With PBEsol+DMFT, we obtain for Co3Cu4 (space group R-3m) a largest lasting moment of a d shell in the paramagnet of 1.029 μB and a largest instantaneous moment of a d shell of 1.664 μB.
Calculations on the (100) facet of Ni7Al (space group I4/mmm) (5.2-Å-thick slab) with PBEsol+DMFT yield a largest lasting moment of a d shell in the paramagnet of 0.638 μB, a largest instantaneous moment of a d shell of 1.040 μB and a mass enhancement of the quasiparticles of 3.001.
With PBEsol+DMFT, we obtain for a neutral Sr antisite on the Mn site in Sr2MnTe2F2 (space group P-4m2) (28-atom host supercell) a largest lasting moment of a d shell in the paramagnet of 4.814 μB and a largest instantaneous moment of a d shell of 4.834 μB.
Calculations on Nb-site Sc in niobium monoxide (space group Pm-3m) (site fraction 1/12) with PBEsol+DMFT yield a largest lasting moment of a d shell in the paramagnet of 0.112 μB and a largest instantaneous moment of a d shell of 1.578 μB.
With PBEsol+DMFT, we obtain for AlB2-type vanadium diboride a largest lasting moment of a d shell in the paramagnet of 0.137 μB and a largest instantaneous moment of a d shell of 1.758 μB.
Calculations on a (010) film of SrNiF4 (about 7 Å thick (on the ordered crystal's own axes), with Cl for the outermost F) with PBEsol+DMFT yield a largest lasting moment of a d shell in the paramagnet of 1.913 μB and a largest instantaneous moment of a d shell of 1.935 μB.
With PBEsol+DMFT, we obtain for a (0001)-oriented film of Fe2Co2Ge (thickness ≈ 12 Å, indices referred to the ordered cell, Ru substituted for the outermost Fe) a largest lasting moment of a d shell in the paramagnet of 2.126 μB and a largest instantaneous moment of a d shell of 2.492 μB.
With PBEsol+DMFT, we obtain for RuIr3Co (space group C2/m) a largest lasting moment of a d shell in the paramagnet of 0.657 μB, a largest instantaneous moment of a d shell of 1.608 μB and a mass enhancement of the quasiparticles of 1.473.
Calculations on Zr4MoIn3 (space group P4/mmm) with PBEsol+DMFT yield a largest lasting moment of a d shell in the paramagnet of 0.105 μB and a largest instantaneous moment of a d shell of 1.690 μB.
With PBEsol+DMFT, we obtain for MgVO3 (space group Cmcm) a largest lasting moment of a d shell in the paramagnet of 1.013 μB and a largest instantaneous moment of a d shell of 1.585 μB.
Calculations on the (010) surface of CoCrAs2 (space group Pmn21) (10.7 Å film) with PBEsol+DMFT yield a largest lasting moment of a d shell in the paramagnet of 3.702 μB and a largest instantaneous moment of a d shell of 3.897 μB.
Calculations on Co-site Cr in CsCl-type cobalt aluminide (site fraction 1/16) with PBEsol+DMFT yield a largest lasting moment of a d shell in the paramagnet of 2.833 μB and a largest instantaneous moment of a d shell of 3.172 μB.